Calculated properties

formula, case, method, remark, ΔG⦵ at 25 °C [kJ mol⁻¹]
"aqueous conversion of [TeO2F(OH)3]²⁻ (octahedral, singlet) to [TeO3F(OH)]²⁻ (trigonal bipyramidal, singlet)", water in the balanced reaction taken as liquid, ωB97M-V/SMD//B3LYP-D4 with no outer waters, not checked against measurements, 1.4
"aqueous conversion of [La(H2O)9]³⁺ (tricapped trigonal prismatic, singlet) to [La(H2O)10]³⁺ (bicapped square antiprismatic, singlet)", water in the balanced reaction taken as liquid, r2SCAN-D4/SMD//B3LYP-D4 with no outer waters, not checked against measurements, 25.0